## GdRuNiSi<sub>2</sub> (space group I-4m2, tetragonal), +1.5% [001] uniaxial strain
DFT (PBE) results
DOS near E<sub>F</sub> (about ±0.2 eV): 0.500 states/eV per atom
DOS spin polarization near E<sub>F</sub>: 0.50 %
maximum local spin moment: 6.802 Bohr magnetons
E<sub>strain</sub>: 1.854 meV atom⁻¹
uniaxial stress (tension positive): 2.526 GPa

## Hf2W2NbN5 (space group Cm)
DFT-LDA results
DOS near E<sub>F</sub> (about ±0.2 eV): 0.294 states/eV per atom

## L10 MnPd (space group P4/mmm, tetragonal)
DFT (PBEsol) results
remark: not the ground state
DOS near E<sub>F</sub> (about ±0.2 eV): 0.443 states/eV per atom
Fermi velocity averaged over the Fermi surface: 5.674 10⁵ m/s
DOS spin polarization near E<sub>F</sub>: -36.46 %
maximum local spin moment: 3.776 Bohr magnetons
measured: MnPd (CuAuI type, P4/mmm): ordered moment 4.4 μB (for Mn, 298 K, neutron diffraction)

## Zr<sub>2</sub>P<sub>3</sub>I<sub>3</sub> (space group Pm, monoclinic)
r2SCAN+D3(BJ) results
DOS near E<sub>F</sub> (about ±0.2 eV): 0.192 states/eV per atom

## β′-AgZn (space group Pm-3m, cubic)
DFT (PBEsol) results
DOS near E<sub>F</sub> (about ±0.2 eV): 0.240 states/eV per atom
Fermi velocity averaged over the Fermi surface: 14.15 10⁵ m/s

## TiNb2TaC4 (space group P2/m), +2.4% biaxial strain in the (100) plane, other dimensions held
DFT-LDA results
DOS near E<sub>F</sub> (about ±0.2 eV): 0.366 states/eV per atom

## ordered Sr<sub>0.5</sub>Ca<sub>0.5</sub>TaO<sub>3</sub> (space group I-42m, tetragonal), P = 12 GPa
vdW-DF results
DOS near E<sub>F</sub> (about ±0.2 eV): 0.279 states/eV per atom

## La2YTiO6 (space group P4/mmm), at 8 GPa
DFT (PBE) results
remark: doubtful
DOS near E<sub>F</sub> (about ±0.2 eV): 0.431 states/eV per atom

## In<sub>2</sub>O<sub>3</sub> (space group P-4m2, tetragonal)
DFT-LDA results
remark: doubtful
DOS near E<sub>F</sub> (about ±0.2 eV): 0.133 states/eV per atom

## Al (space group Im-3m, cubic)
DFT (PBE) results
DOS near E<sub>F</sub> (about ±0.2 eV): 0.423 states/eV per atom
Fermi velocity averaged over the Fermi surface: 16.12 10⁵ m/s

## ordered HgSe<sub>0.5</sub>Te<sub>0.5</sub> (space group C2/m, monoclinic), in the unit cell of Pb<sub>2</sub>SeTe
DFT (PBEsol) results
DOS near E<sub>F</sub> (about ±0.2 eV): 0.303 states/eV per atom

## NbMo (space group R-3m, rhombohedral)
WC results
DOS near E<sub>F</sub> (about ±0.2 eV): 0.889 states/eV per atom

## HfTiRuN<sub>3</sub> (space group P3m1, trigonal)
PW91 results
DOS near E<sub>F</sub> (about ±0.2 eV): 0.454 states/eV per atom

## Cr3RuCN3 (space group P3m1)
SCAN results
DOS near E<sub>F</sub> (about ±0.2 eV): 0.673 states/eV per atom

## CsCl-type ZrRu, P = 2 GPa
DFT (PBE) results
DOS near E<sub>F</sub> (about ±0.2 eV): 0.297 states/eV per atom

## ScSbSe2Te (space group R3m), -0.8% biaxial strain in the (0001) plane
PBE+D3(BJ) results
remark: doubtful
DOS near E<sub>F</sub> (about ±0.2 eV): 0.123 states/eV per atom